Computed values

Formula & Space group & Case & Theory & Remark & Result \\
\hline
B1 Na2 O3 Rb1 & Pmmn, no. 59 & Si dopant on a B site, defect formation energy minimized over growth conditions & r2SCAN with HSE06 band edges & - & formation energy for E$_{F}$ in the middle of the band gap 1.82 eV \\
C1 Cu1 Li1 O3 & P2$_{1}$/c, no. 14 & Cu-site vacancy & r2SCAN with HSE06 band edges & further charges may be stable & (0/−) thermodynamic transition level above the valence band edge 1.01 eV; (0/−) thermodynamic transition level below the conduction band edge 2.55 eV \\
ScSn3 & Cmcm & (110) surface, ending in Sn over Sn, Sn and Sc & DFT-r2SCAN & - & mean in-plane tensile surface stress 0.9 N/m \\
B12 Sc1 & Fm$\bar{3}$m, no. 225 & dilute Te solute & DFT-r2SCAN & it replaces Sc & enthalpy of solution at saturation 5.94 eV; volume change ΔV 6.8 Å³ per solute atom \\